First-principles data

Q: What does r2SCAN+rVV10 with HSE06 band edges give for lithium niobium chloride (LiNb6Cl19) (Pmma, No. 51) (remark: only lower bounds)?
A: The n-type doping limit below the CBM is -0.18 eV.

Q: What does r2SCAN+rVV10 with HSE06 band edges give for strontium calcium phosphide (Sr2CaP2) (Ibam, No. 72)?
A: The n-type doping limit below the CBM is 0.06 eV.

Q: What does r2SCAN with HSE06 band edges give for barium germanide (Ba2Ge) (Pnma, No. 62)?
A: The n-type doping limit below the CBM is -0.74 eV.

Task: estimate the r2SCAN with HSE06 band edges result for KGeO(PO4) (Pna2_1, No. 33) (remark: only lower bounds).
Answer: n-type doping limit below the CBM 1.34 eV

Task: estimate the r2SCAN with HSE06 band edges result for niobium oxide (NbO2) (I4_1/a, No. 88).
Answer: n-type doping limit below the CBM -0.56 eV

Task: estimate the r2SCAN+rVV10 with HSE06 band edges result for CdI2-type HfS2.
Answer: n-type doping limit below the CBM -1.11 eV

Q: What does r2SCAN+rVV10 with HSE06 band edges give for Sr2GeSe4 (Ama2, No. 40)?
A: The n-type doping limit below the CBM is 0.79 eV.

Task: estimate the r2SCAN with HSE06 band edges result for K3(SeO4)F (I4/mcm) (remark: only lower bounds).
Answer: n-type doping limit below the CBM 0.69 eV

Q: What does r2SCAN with HSE06 band edges give for BaCu6Ge2S8 (Pbcm, No. 57)?
A: The n-type doping limit below the CBM is 0.91 eV.

Task: estimate the r2SCAN with HSE06 band edges result for barium magnesium gallium phosphide (Ba2MgGa2P4) (C2/m, No. 12).
Answer: n-type doping limit below the CBM 0.16 eV

Q: What does r2SCAN+rVV10 with HSE06 band edges give for Mg3ZnTe4 (P-43m)?
A: The n-type doping limit below the CBM is 0.28 eV.

Q: What does r2SCAN+rVV10 with HSE06 band edges give for potassium gold tin sulfide (K2Au2SnS4) (P-1, No. 2)?
A: The n-type doping limit below the CBM is 0.66 eV.

Q: What does r2SCAN with HSE06 band edges give for Ga7BN8 (Cm)?
A: The n-type doping limit below the CBM is 0.53 eV.

Task: estimate the r2SCAN+rVV10 with HSE06 band edges result for C14H10Br2Cu2N4 (C2/c, No. 15) (remark: only lower bounds).
Answer: n-type doping limit below the CBM 0.02 eV

Q: What does r2SCAN+rVV10 with HSE06 band edges give for CsRbPtH2 (R3m) (remark: only lower bounds)?
A: The n-type doping limit below the CBM is -0.26 eV.

Q: What does r2SCAN+rVV10 with HSE06 band edges give for α-BeCl2 (Ibam) (remark: only lower bounds)?
A: The n-type doping limit below the CBM is 1.73 eV.